First-principles data

Co(CH3NC(CH3)NCH2)(Me-amd) adsorbed on Co(0001), Me-amd: N,N'-dimethylacetamidinate / rev-vdW-DF2 / shortest bond from adsorbate Co to surface Co: 2.37 Å / shortest bond from adsorbate C to surface Co: 2.02 Å / shortest bond from adsorbate N to surface Co: 1.95 Å / longest Co-N bond length within the adsorbate: 1.97 Å / longest C-N bond length within the adsorbate: 1.47 Å / C-C bond length within the adsorbate: 1.51 Å